Crystal; Symmetry; System; Theory; Magnetic moment per atom [μ_B/atom]
HfV2SnS8; Pm; -; LDA; 0.13
monoclinic Fe8Co2Si (100); C2/m, monoclinic; 20.6 Å slab; r2SCAN; 2.17